Formula, Symmetry, Theory, Reflectivity (450 nm) [%], Reflectivity (550 nm) [%], Reflectivity (633 nm) [%], Reflectivity (650 nm) [%]
BaF6Ga, "R-3m, rhombohedral", r2SCAN, 2, 1, 1, 2
Ca2GaRh, "P2_1/m, monoclinic", r2SCAN, 51, 51, 50, 52
Ba2Ga3GeNi4, "P-4m2, tetragonal", r2SCAN, 43, 53, 60, 61
RuPt4, I4/m, r2SCAN, 75, 76, 79, 80
AlCuZr, "Imm2, orthorhombic", r2SCAN, 42, 47, 48, 49
TaNi4B2, Cmmm, r2SCAN, 56, 62, 64, 64
AgLaMg, "P-6m2, hexagonal", r2SCAN, 49, 67, 71, 72
Ir4Nb5Pt, "P4/mmm, tetragonal", r2SCAN, 59, 58, 54, 54
V2W3Al, C2/m, r2SCAN, 53, 54, 58, 58
CaZr4Ir5, P4/mmm, r2SCAN, 39, 40, 51, 54
AgTa2Te4, "Pm, monoclinic", r2SCAN+rVV10, 38, 34, 38, 38
NbSiV, "Pnma, orthorhombic", r2SCAN, 51, 51, 55, 55